formula & symmetry & theory & result \\
\hline
Gd$_{2}$O$_{2}$(CN$_{2}$) & #194 & r²SCAN shifted to the HSE06 gap & index of refraction at 589 nm for light polarized perpendicular to the c-axis 1.91; c-axis refractive index at 589 nm 2.25 \\
RbNaNp2Br8 & P-1 & r²SCAN+rVV10 shifted to the HSE06 gap & index of refraction at 589 nm along a principal axis tilted 33° from a 1.75; principal refractive index at 589 nm (42° from b) 1.82; index of refraction at 589 nm for light polarized 24° from the c-axis 1.88 \\
TlYO$_{3}$ & #148 & r²SCAN shifted to the HSE06 gap & index of refraction at 589 nm for light polarized perpendicular to the c-axis 2.25; c-axis refractive index at 589 nm 2.16 \\
AgCu$_{2}$ZrCl$_{8}$ & #2 & r²SCAN+rVV10 shifted to the HSE06 gap & principal refractive index at 589 nm (38° from b) 1.84; index of refraction at 589 nm for light polarized 42° from the c-axis 1.90; index of refraction at 589 nm along a principal axis tilted 38° from a 2.08 \\